Computed values

## cubic SrTiO3 (Pm-3m), interstitial H
HSE06 results
remark: a lower state may be missing
highest stable charge: 1 e
lowest stable charge: 0.00 e

## 3C-SiC (F-43m), interstitial Ta
DD-RSH-CAM results
remark: a lower state may be missing; this method missed its lab check
highest stable charge: 5 e
lowest stable charge: 0.00 e

## 1T-HfS2 (P-3m1), As on Hf's site
HSE06 results
remark: a further charge may be stable; this method missed its lab check
highest stable charge: 0.00 e
lowest stable charge: -1 e

## rhombohedral Sb2Te3 (R-3m), Ge on Sb's site
r2SCAN+rVV10 with HSE06 band edges results
remark: this method missed its lab check
highest stable charge: 0.00 e
lowest stable charge: -1 e